DFT results

Q: What does harmonic transition-state theory on RPBE//rev-vdW-DF2 give for the reaction NiCp(NO)* → Ni(Cp)* + NO* on Al-terminated NiAl(100) (remark: it probably has a faster way to split; no saddle, as the path falls straight to the products)?
A: The log10 of the site-normalized backward rate constant in s⁻¹ at unit coverages, 300 °C is -4.3 and the common logarithm of the reaction probability per molecule striking the surface from the gas at 300 °C is 0.0.

Task: estimate the rev-vdW-DF2 on r²SCAN+rVV10 geometries result for one O atom on free-standing graphene with a single C vacancy whose 3 rim atoms are replaced by N (remark: r2SCAN+rVV10 missed the one such barrier measured; bonds of the sheet break open; partly strain, at r2SCAN+rVV10's lattice constant).
Answer: permeation barrier across the sheet relative to the landing site 2.43 eV, transition-state energy for permeation relative to the free atom -0.86 eV, energy at the through-sheet transition state with respect to half an O2 molecule 2.20 eV and ΔE_TS (permeation, pristine-sheet adatom reference) 1.32 eV

Q: What does HSE06 give for Ga on Al's site next to Ge on Al's site in wurtzite AlN (space group P63mc) (charge 0, spin 1/2, about Cs symmetry) (remark: this charge is never the stable one)?
A: The sum of Al atomic spin populations is 0.18 electrons, the sum of Ga atomic spin populations is 0.00 electrons, the sum of Ge atomic spin populations is 0.28 electrons and the sum of N atomic spin populations is 0.54 electrons.

Q: What does HSE06 on r²SCAN+rVV10 geometries give for an unsupported 4-cation-layer (001) slab cleaved from ferroelectric o-Hf0.5Zr0.5O2 (Pca21) (spontaneous polarization along c, Hf/Zr/Hf/Zr plane sequence, top and bottom surfaces each with 2 H2O added per 26 Å²) (remark: not checked against measurements; it may have no barrier to the lower form; sensitive to the arrangement of H; only metastable; the k-mesh can miss a band edge)?
A: The ionization potential of the positively poled surface is 5.18 eV, the VBM depth below the vacuum level of the negative polar face is 5.84 eV, the electron affinity (EA) on the face with positive polarisation charge is 0.71 eV, the electron affinity E_vac − E_C on the side with negative bound polarization charge is 1.37 eV and the calculated bandgap (counting any surface states) is 4.47 eV.